First-principles data

a-Si4O5N2, one NO molecule; PBE0-D3(BJ) on r2SCAN+rVV10 geometries (remark: not checked against measurements; a learned potential made the glass; the search can miss sites where the gas takes an electron or reacts); energy barrier for permeation from the gas phase to the highest saddle point on the most favourable path through the glass, median across 5 simulation cells 1.47 eV
a-InGaZnO4 model prepared by cooling at 270 K/ps, O atom (bonded to 1 In and 3 Ga at 1.92 to 2.19 Å), defect-free, quenched sample 4; r2SCAN with semicore states (remark: such values missed their lab check; a learned potential made the glass); ¹⁷O quadrupolar coupling constant C_Q -1.38 MHz